Calculated properties

Calculations on tetragonal Al$_{5}$P$_{4}$As in #82 with PBEsol yield an average volume per atom of 21 Å³ per atom.
Calculations on hexagonal Ba$_{3}$N in #193 (uniaxially strained by +0.5% along [0001]) with PET-OMat-S (machine-learned potential) yield an average volume per atom of 46 Å³ per atom.